DFT results

PBEsol run on ordered Ge1.5Sn0.5SiN4 (space group Pm) (remark: doubtful: the cell and its end members may not have kept one structure) finished: Ge3Si3N8–Ge3Sn3N8 mixing energy (P-6 endmembers as reference) = 56.59 meV atom⁻¹